{"compound": "amorphous InGaZnO4 of low density (4.75 g/cm³)", "system": "O atom (bonded to 1 In and 3 Zn; 3.56 Å from the defect) at an O vacancy (charge +2; the missing O was bonded to 1 In, 1 Ga and 1 Zn; nearest metals Zn at 2.3 Å, In at 3.3 Å, Ga at 3.3 Å and In at 3.6 Å)", "method": "DFT (r2SCAN)", "remark": "not checked against measurements; a learned potential made the glass; without the cell's charged background, about 0.2 eV higher per unit of positive charge; with the core hole its sign may differ", "O 1s XPS binding energy shift (initial-state approximation) referenced to the mean of all O sites in the defect-free film [eV]": 0.88, "initial-state O 1s core-level binding energy shift relative to the same atom in the defect-free structure [eV]": 0.12}
{"compound": "amorphous In-Zn oxide (In:Zn = 1:2)", "system": "O atom (bonded to 1 In and 3 Zn; 3.74 Å from the defect) at interstitial H (charge -1; as a hydroxyl; nearest metals Zn at 2.5 Å, Zn at 2.5 Å, In at 2.5 Å, Zn at 2.6 Å and Zn at 2.8 Å)", "method": "DFT (r2SCAN)", "remark": "not checked against measurements; a learned potential made the glass; metals trap two of the electrons, and in HSE06 such forms are almost never as stable as charge +1; without the cell's charged background, about 0.2 eV higher per unit of positive charge; with the core hole its sign may differ", "O 1s XPS binding energy shift (initial-state approximation) referenced to the mean of all O sites in the defect-free film [eV]": 0.12, "initial-state O 1s core-level binding energy shift relative to the same atom in the defect-free structure [eV]": -0.03}
{"compound": "amorphous In-Zn oxide (In:Zn = 1:1)", "system": "O atom (bonded to 1 In and 2 Zn; 2.70 Å from the defect) at interstitial H (charge -1; as H on metal; nearest metals Zn at 1.6 Å, Zn at 1.8 Å, In at 2.6 Å, In at 2.8 Å and Zn at 3.2 Å)", "method": "DFT (r2SCAN)", "remark": "not checked against measurements; a learned potential made the glass; usually not the lowest form at this charge; includes a lasting rearrangement of the glass; without the cell's charged background, about 0.2 eV higher per unit of positive charge; with the core hole its sign may differ", "O 1s XPS binding energy shift (initial-state approximation) referenced to the mean of all O sites in the defect-free film [eV]": -0.58, "initial-state O 1s core-level binding energy shift relative to the same atom in the defect-free structure [eV]": -0.22}
{"compound": "a-InGaZnO (In:Ga:Zn = 2:1:1)", "system": "O atom (bonded to 1 In, 1 Ga and 1 Zn; 2.65 Å from the defect) at an O vacancy holding two H (charge +2; as one H on metal and a hydroxyl; the missing O was bonded to 2 In and 2 Zn; nearest metals Zn at 1.9 Å, In at 2.2 Å, In at 2.2 Å, Zn at 2.6 Å and Zn at 3.5 Å)", "method": "DFT (r2SCAN)", "remark": "not checked against measurements; a learned potential made the glass; without the cell's charged background, about 0.2 eV higher per unit of positive charge; with the core hole its sign may differ", "O 1s XPS binding energy shift (initial-state approximation) referenced to the mean of all O sites in the defect-free film [eV]": -0.17, "initial-state O 1s core-level binding energy shift relative to the same atom in the defect-free structure [eV]": 0.21}
{"compound": "amorphous InGaO_x (In/Ga = 3/1)", "system": "O atom (bonded to 4 In; 2.67 Å from the defect) at interstitial H (charge -1; as H on metal; nearest metals In at 1.9 Å, In at 2.0 Å, Ga at 2.8 Å, Ga at 3.2 Å and In at 3.4 Å)", "method": "DFT (r2SCAN)", "remark": "not checked against measurements; a learned potential made the glass; usually not the lowest form at this charge; without the cell's charged background, about 0.2 eV higher per unit of positive charge; with the core hole its sign may differ", "O 1s XPS binding energy shift (initial-state approximation) referenced to the mean of all O sites in the defect-free film [eV]": -0.01, "initial-state O 1s core-level binding energy shift relative to the same atom in the defect-free structure [eV]": -0.14}
{"compound": "amorphous In-Ga-Zn oxide (In:Ga:Zn = 4:2:3)", "system": "O atom (bonded to 3 In and 1 Zn; to 3 In without the defect; 3.03 Å from the defect) at an O vacancy holding one H (charge -1; as H on metal; the missing O was bonded to 1 In, 1 Ga and 2 Zn; nearest metals Zn at 1.6 Å, In at 2.0 Å, In at 2.2 Å, Zn at 2.3 Å and Ga at 3.0 Å)", "method": "DFT (r2SCAN)", "remark": "not checked against measurements; a learned potential made the glass; it may ionize in a larger cell; metals trap two of the electrons, and in HSE06 such forms are almost never as stable as charge +1; without the cell's charged background, about 0.2 eV higher per unit of positive charge; with the core hole its sign may differ", "O 1s XPS binding energy shift (initial-state approximation) referenced to the mean of all O sites in the defect-free film [eV]": 0.22, "initial-state O 1s core-level binding energy shift relative to the same atom in the defect-free structure [eV]": 0.47}
{"compound": "amorphous GaZnO_x (Ga/Zn = 1/2)", "system": "O atom (bonded to 1 Ga and 3 Zn; 2.86 Å from the defect) at an O vacancy holding one H (charge -1; as H on metal; the missing O was bonded to 1 Ga and 3 Zn; nearest metals Zn at 1.5 Å, Zn at 1.6 Å, Zn at 1.8 Å, Zn at 2.0 Å and Zn at 3.3 Å)", "method": "DFT (r2SCAN)", "remark": "not checked against measurements; a learned potential made the glass; metals trap two of the electrons, and in HSE06 such forms are almost never as stable as charge +1; without the cell's charged background, about 0.2 eV higher per unit of positive charge; with the core hole its sign may differ", "O 1s XPS binding energy shift (initial-state approximation) referenced to the mean of all O sites in the defect-free film [eV]": 0.29, "initial-state O 1s core-level binding energy shift relative to the same atom in the defect-free structure [eV]": -0.04}
{"compound": "amorphous InZnO_x (In/Zn = 1/3)", "system": "O atom (bonded to 2 In and 2 Zn; 2.94 Å from the defect) at an O vacancy (charge +2; the missing O was bonded to 3 In and 1 Zn; nearest metals Zn at 1.7 Å, In at 2.6 Å, In at 2.7 Å, In at 2.8 Å and Zn at 3.2 Å)", "method": "DFT (r2SCAN)", "remark": "not checked against measurements; a learned potential made the glass; includes a lasting rearrangement of the glass; without the cell's charged background, about 0.2 eV higher per unit of positive charge; with the core hole its sign may differ", "O 1s XPS binding energy shift (initial-state approximation) referenced to the mean of all O sites in the defect-free film [eV]": -0.10, "initial-state O 1s core-level binding energy shift relative to the same atom in the defect-free structure [eV]": 0.19}